Computed values

C6H6AsBrO3 [P21/c] by r2SCAN+rVV10 -> C 2p electron count per atom (filled states) 2.8, VBM-referenced center of mass of the occupied C 2p partial DOS -4.23 eV, H 1s electron count per atom (filled states) 0.6, VBM-referenced center of mass of the occupied H 1s partial DOS -5.71 eV, As 4s electron count per atom (filled states) 0.7, VBM-referenced center of mass of the occupied As 4s partial DOS -9.87 eV
V5W4Mo [P4/mmm] by r2SCAN -> average Bader volume per V atom 10.3 Å^3, average Bader volume per W atom 18.7 Å^3, average Bader volume per Mo atom 17.6 Å^3